Simulation summary

Formula; Symmetry; Case; Functional; Remark; Work function φ [eV]; experiment
rhombohedral ordered HfAs0.5P0.5(10-10) surface; R-3m; 5.3 Å thick; r2SCAN; -; 4.12; -
monoclinic InPt2Sr2(100) surface; C2/c; 19.9 Å thick; r2SCAN; -; 2.81; -
tetragonal Ni5Pt(110) surface; P4/mmm; 7.3 Å thick; optPBE-vdW; -; 5.26; -
HfSTe; -; Sn substituting for Hf (12-fold site) in a sheet, 1 in 12; GAM; -; 4.88; -
hexagonal InPdHf(10-10) surface; P-62m; 19.7 Å thick; r2SCAN+SOC; -; 4.27; -
tetragonal NiCaAsN(100) surface; P4/nmm; 7.3 Å thick; r2SCAN+rVV10; -; 3.21; -
tetragonal In3TiZr4(100) surface; I4/mmm; 8.7 Å thick; LDA; -; 4.08; -
PdNiGe; P-62m; (10-10) surface, 5.4 Å film; r2SCAN+rVV10; -; 4.69; -
rhombohedral CuNi2Co(11-20) surface; R-3m; 7.4 Å thick; PBEsol; -; 4.49; -
tetragonal SnLa5Te4(110) surface; I4/m; 14.4 Å thick; HSE06; -; 2.62; -
bct Sn(101) surface; I4/mmm; 12.8 Å thick; WC; -; 4.11; Sn (β (white tin), I41/amd): work function 4.3 eV (photoelectric)
hexagonal BiSnPt2(11-20) surface; P-6m2; 8.5 Å thick; AM05; -; 4.20; -
CoFe3Mn; -; film with its surfaces parallel to the (010) planes, about 8 Å thick, orientation given in the ordered crystal's axes, with palladium in place of the outermost manganese; HSE06; doubtful; 4.57; -
orthorhombic Mo3Nb2Ti(010) surface; Cmm2; 6.8 Å thick; PBEsol; -; 4.72; -
trigonal AlLaSi2(11-20) surface; P-3m1; 10.4 Å thick; r2SCAN+SOC; -; 3.57; -
Sc5SiSe4; -; film with its surfaces parallel to the (100) planes, ~9 Å slab cut parallel to the {310} planes of the cubic parent structure; SG4; -; 3.08; -
tetragonal SnY5S4(100) surface; I4/m; 13.3 Å thick; PBEsol; -; 2.96; -
hexagonal SnHgCa(10-10) surface; P63mc; 8.3 Å thick; HSE06; -; 3.97; -
hexagonal InPdPtLa(11-20) surface; P-6m2; 4.6 Å thick; HSE06; -; 3.41; -
monoclinic GaMg2Ge(010) surface; P21/m; 6.0 Å thick; r2SCAN; -; 4.11; -
tetragonal Al4NiLa2Ge2(101) surface; I4/mmm; 16.6 Å thick; LDA; -; 3.69; -
tetragonal Ni2YbSi2(100) surface; I4/mmm; 7.8 Å thick; HSE06; -; 4.13; -
trigonal Ga2Zn2YSr(11-20) surface; P-3m1; 6.7 Å thick; r2SCAN+SOC; -; 3.89; -
orthorhombic SnCo2Zr2(100) surface; Cmmm; 7.7 Å thick; rev-vdW-DF2; -; 4.11; -
AlAg5La6; -; film with its surfaces parallel to the (010) planes, ≈8-Å-thick layer, film plane {110} in the underlying cubic frame, outermost Ag exchanged for Au; PBEsol+D3(BJ); -; 3.00; -
Pd2Al; I4/mmm; (100) surface, 13.2 Å film; r2SCAN-L; -; 4.29; -
Hf3ZnGa3; C2/m; (001) surface, 12.3 Å film; HSE06; -; 4.22; -
monoclinic MoTi4(010) surface; P21/m; 8.7 Å thick; HISS; -; 4.21; -
Bi2SnHg; -; film with its surfaces parallel to the (11-20) planes, ~9 Å slab cut parallel to the {110} planes of the cubic parent structure; AM05; -; 4.01; -
MgIrO4; P21/c; (001) surface, 7.5 Å film; SG4; -; 5.55; -
CaLaZnIn; -; (110) film, about 8 Å thick; GAM; -; 3.24; -
cubic FeCaBa2O6(110) surface; Fm-3m; 11.5 Å thick; r2SCAN; -; 4.88; -